When C26H30N12O8 (P-1) is calculated with HSE06 hybrid DFT, the calculated band gap is 3.85 eV.